## Sr2Au3Zn4In (space group P-4m2)
r²SCAN results
Sr 4d PDOS at E_F (states/eV/Sr atom): 0.78
Au 5d PDOS at E_F (states/eV/Au atom): 0.067
Zn 3d PDOS at E_F (states/eV/Zn atom): 0.007
In 5s PDOS at E_F (states/eV/In atom): 0.058
In 5p PDOS at E_F (states/eV/In atom): 0.68

## rubidium potassium neptunium sulfide (Rb3K2NpS6) (space group C2/m)
r2SCAN+rVV10 results
number of electrons in occupied 4p states per Rb atom: 6.0
centroid of the occupied Rb 4p PDOS (E_VBM = 0): -10.30 eV
number of electrons in occupied 3p states per K atom: 6.0
centroid of the occupied K 3p PDOS (E_VBM = 0): -12.61 eV
number of electrons in occupied 6d states per Np atom: 3.0
number of electrons in occupied 5f states per Np atom: 3.9

## cesium terbium erbium selenide (Cs3TbEr2Se6) (space group C2/m)
r2SCAN+rVV10 results
volume: 31.5 A^3/atom

## potassium indium plutonium chloride (KInPu2Cl8) (space group P2/m)
r2SCAN+rVV10 results
E_hull: 49 meV/atom
energy of cohesion: 3.99 eV per atom
mass density: 4.62 g/cc
ΔE_f with SOC: -2.176 eV per atom

## magnesium tungsten oxide (MgW4O12) (space group P1)
r2SCAN+U results
distance between the nearest tungsten and oxygen atoms: 1.79 Å
distance between the nearest magnesium and oxygen atoms: 2.09 Å

## SrCa2Zn (space group P4mm)
r²SCAN results
L*: 87
CIELAB a*: -2
b* coordinate in CIELAB colour space: 22
metric chroma C*_ab: 22

## cerium uranium oxide (Ce4UO10) (space group I4/m)
r2SCAN+U results
magnitude of the U spin magnetic moment with spin-orbit coupling: 0.78 μB
total spin moment (SOC included): 1.83 μB per formula unit

## Ir2FeGa intermetallic (space group Fm-3m)
r2SCAN + spin-orbit coupling results
spin magnetisation: 0.97 T

## Ru3Rh2Pt intermetallic (space group C2/m)
r²SCAN results
R(450 nm): 76 %
R(550 nm): 79 %
R(633 nm): 80 %
R(650 nm): 80 %

## Rb3(B12H12)At (space group R-3m)
r²SCAN results
effective mass of electrons in the (001) plane: 0.38 m_e
electron mass parallel to the c-axis: 0.47 m_e

## Ta4V9 intermetallic (space group R-3m)
r²SCAN results
enthalpy of formation: -0.06 eV per atom

## C12H12CdI2N2 (space group C2/c)
r2SCAN+rVV10 results
number of electrons in occupied 2p states per N atom: 3.5
centroid of the occupied N 2p PDOS (E_VBM = 0): -4.37 eV
number of electrons in occupied 1s states per H atom: 0.7
centroid of the occupied H 1s PDOS (E_VBM = 0): -5.54 eV
number of electrons in occupied 4d states per Cd atom: 10
centroid of the occupied Cd 4d PDOS (E_VBM = 0): -7.07 eV

## Sr2CaIr intermetallic (space group Pnma)
r²SCAN results
distance between the nearest calcium and iridium atoms: 2.81 Å
distance between the nearest strontium and iridium atoms: 3.09 Å

## PrGeBO5 (space group P31)
r²SCAN results
effective mass of electrons in the (001) plane: 0.52 m_e
electron mass parallel to the c-axis: 0.59 m_e

## Na(H2SeO3)(HSeO3) (space group Pc)
r2SCAN shifted to the HSE06 gap results
direct absorption edge (α = 1 μm⁻¹): 5.42 eV
theoretical absorption threshold measured from the band-gap energy: 0.11 eV
direct absorption edge (α = 10 μm⁻¹): 6.11 eV
coefficient of direct absorption for 589 nm light: 0.00 per μm
ideal solar cell efficiency η (thickness L = 0.5 μm, direct absorption): 0.0 %

## Nb2VRh intermetallic (space group P4_2/mmc)
r²SCAN results
N(E_F): 0.78 per eV per atom

## AgCsTeS3 (space group P2_1/c)
r2SCAN+rVV10 results
average atomic basin volume of cesium from Bader analysis: 36.9 Å³
average atomic basin volume of silver from Bader analysis: 21.1 Å³
average atomic basin volume of tellurium from Bader analysis: 23.4 Å³
average atomic basin volume of sulfur from Bader analysis: 30.6 Å³

## Ba4SiI4 (space group C2/m)
r2SCAN+rVV10 shifted to the HSE06 gap results
theoretical absorption threshold measured from the band-gap energy: 0.07 eV
direct absorption edge (α = 10 μm⁻¹): 1.51 eV
coefficient of direct absorption for 589 nm light: 14 per μm
ideal solar cell efficiency η (thickness L = 0.5 μm, direct absorption): 23.9 %

## C18H20N2NiO4 (space group P-1)
HSE results
theoretical E_gap: 3.25 eV

## AlPt2PdZr3Mg2 (space group Amm2)
r²SCAN results
elastic tensor component C11: 155 GPa
elastic tensor component C12: 110 GPa
elastic tensor component C13: 118 GPa
elastic tensor component C22: 195 GPa
elastic tensor component C23: 88.9 GPa
elastic tensor component C33: 180 GPa

## C4H5ClN2O4 (space group P2_1/c)
r2SCAN+rVV10 results
average atomic basin volume of carbon from Bader analysis: 10.1 Å³
average atomic basin volume of hydrogen from Bader analysis: 4.4 Å³
average atomic basin volume of oxygen from Bader analysis: 15.8 Å³
average atomic basin volume of nitrogen from Bader analysis: 12.5 Å³
average atomic basin volume of chlorine from Bader analysis: 5.4 Å³

## CaGeSe2 (space group P4/mmm)
r²SCAN results
average atomic basin volume of calcium from Bader analysis: 13.3 Å³
average atomic basin volume of germanium from Bader analysis: 19.6 Å³
average atomic basin volume of selenium from Bader analysis: 32.3 Å³

## BaPd4Ga4 (space group I4/m)
r²SCAN results
L*: 80
CIELAB a*: 2
b* coordinate in CIELAB colour space: 8
metric chroma C*_ab: 9

## rubidium zinc iron oxide (Rb6ZnFeO5) (space group Cm)
r2SCAN+U results
volume: 22.5 A^3/atom

## MgRuSi (space group P4/nmm)
r²SCAN results
Ru quadrupolar coupling magnitude: 96.8 MHz
highest-frequency Ru NQR line: 29.0 MHz
main component V_zz of the EFG tensor at Si: 0.22 ×10²¹ V/m²
EFG asymmetry parameter η at the Si site: 0.00

## YSc2Al6 (space group P6/mmm)
r²SCAN results
enthalpy of formation: -0.49 eV per atom

## titanium aluminum antimonide (Ti4AlSb) (space group C2/m)
r²SCAN results
main component V_zz of the EFG tensor at Al: 3.01 ×10²¹ V/m²
EFG asymmetry parameter η at the Al site: 0.02
Al quadrupolar coupling magnitude: 10.7 MHz
highest-frequency Al NQR line: 3.20 MHz
main component V_zz of the EFG tensor at Sb: 10.9 ×10²¹ V/m²
EFG asymmetry parameter η at the Sb site: 0.57

## Sc3Ag4Al2 intermetallic (space group C2/m)
r²SCAN results
theoretical E_gap: 0.00 eV

## double perovskite ReLuSr2O6
r²SCAN results
mean Re spin moment together with the spin it induces in its surroundings: 2 μB

## SrFe3O(PO4)3 (space group P21/m)
r2SCAN+U shifted to the HSE06 gap results
index of refraction at 589 nm for light polarized 19° from the c-axis: 1.84
n (λ = 589 nm, E at 29° to a): 1.87
refractive index n_b at 589 nm: 1.88

## BaMgZn (space group P21/c)
r²SCAN results
ε′(633 nm): -9.2
imaginary part of the dielectric function at 633 nm: 12

## bismuth scandium sulfide (BiSc3S6) (space group P2_1/m)
GW (G0W0@r2SCAN) results
theoretical E_gap: 2.76 eV